Crystal & Space group & System & Functional & Remark & Result \\
\hline
BaCu2S4Sn & P3121 & self-trapped hole polaron & r²SCAN & no self-trapped carrier was found & self-trapping energy EST 0.00 eV \\
Cu2HgSe2SiTe2 & C2 & self-trapped hole polaron & r2SCAN+rVV10 & no self-trapped carrier was found & self-trapping energy EST 0.00 eV \\
Ba2O3Zn & C2/c & self-trapped hole polaron & r²SCAN & - & self-trapping energy EST 0.38 eV; Et − Ev 0.93 eV; strain energy of the distorted lattice 0.55 eV \\
CuAu-ordered CuInS2 & P-4m2 & excess electron self-trapped as a small polaron & r²SCAN & no self-trapped carrier was found & self-trapping energy EST 0.00 eV \\
BeS5Zn4 & I-4m2 & excess electron self-trapped as a small polaron & r²SCAN & no self-trapped carrier was found & self-trapping energy EST 0.00 eV \\
AsSbSnZn & Cc & excess electron self-trapped as a small polaron & r2SCAN+rVV10 & no self-trapped carrier was found & self-trapping energy EST 0.00 eV \\
beta-AlBaF5 & - & excess electron self-trapped as a small polaron & r²SCAN & - & self-trapping energy EST 0.78 eV; depth of the level below the bottom of the conduction band 4.89 eV; strain energy of the distorted lattice 4.11 eV \\
TbHo3S6 & P21/m & self-trapped hole & r²SCAN & no self-trapped carrier was found & self-trapping energy EST 0.00 eV \\
Ga2O9Y4 & P21/c & excess electron self-trapped as a small polaron & r²SCAN & - & self-trapping energy EST 0.65 eV; depth of the level below the bottom of the conduction band 2.39 eV; strain energy of the distorted lattice 1.74 eV; activation energy for hopping 0.65 eV \\
Mg2B2O5 & P-1 & self-trapped electron & r²SCAN & - & self-trapping energy EST 1.06 eV; depth of the level below the bottom of the conduction band 4.05 eV; strain energy of the distorted lattice 2.99 eV; activation energy for hopping 1.06 eV \\
C12H6Li2O4 & P21/c & excess electron self-trapped as a small polaron & r2SCAN+rVV10 & the carrier may be free & self-trapping energy EST 0.20 eV \\
antiperovskite Ca3SnO & Pm-3m & self-trapped electron & r²SCAN & no self-trapped carrier was found & self-trapping energy EST 0.00 eV \\
zircon-type O4SiZr & - & self-trapped hole polaron & r²SCAN & - & self-trapping energy EST 0.32 eV; Et − Ev 1.27 eV; strain energy of the distorted lattice 0.95 eV; activation energy for hopping 0.12 eV \\
Cd2MgSSe2 & Cmc21 & self-trapped hole polaron & r2SCAN+rVV10 & no self-trapped carrier was found & self-trapping energy EST 0.00 eV \\
orthorhombic AgCl2Cs & - & excess electron self-trapped as a small polaron & r2SCAN+rVV10 & no self-trapped carrier was found & self-trapping energy EST 0.00 eV \\
SrCaO2 & I41/amd & self-trapped electron & r²SCAN & no self-trapped carrier was found & self-trapping energy EST 0.00 eV \\